Calculated properties

Within HSE, NpSi2 (space group C2/c) (uniaxial strain ∥ [010]: +3.6%) is found to have a calculated band gap of 0.00 eV.
Mn13Fe3 (space group Amm2) was studied in r²SCAN, where its density of states within about 0.4 eV of the Fermi level equals 0.730 states/eV per atom, its spin polarisation near the Fermi level equals -54.51 % and its largest spin moment on one atom equals 3.824 μB.
TiZrSnS6 (space group R3) was studied in BEEF-vdW, where its formation energy equals -1.07 eV/atom.
Within HSE, B20 PtAl (space group P213) is found to have a volume of 14.5 Å³/atom.
Within HSE, CsMnBr3 (space group P63/mmc) (+2% biaxial strain in the (0001) plane) (remark: not the ground state) is found to have a mean electron effective mass of 1.11 m_e.
Within r²SCAN, MgCd5S6 (space group C222) is found to have a mean electron effective mass of 0.18 m_e.
Within GGA-PBEsol, ordered AlP0.625As0.375 (space group Amm2) (remark: without LO-TO splitting) is found to have a highest zone-center phonon frequency of 447 cm-1.
In6AlSb7 (space group R3m) was studied in r²SCAN, where its lattice constant a equals 4.600 Å, its lattice constant c equals 78.80 Å, its density equals 5.409 g/cm³, its mean distance to the nearest neighbour equals 2.800 Å, its shortest distance from In to its first shell of neighbours equals 2.825 Å and its longest distance from In to its first shell of neighbours equals 2.848 Å.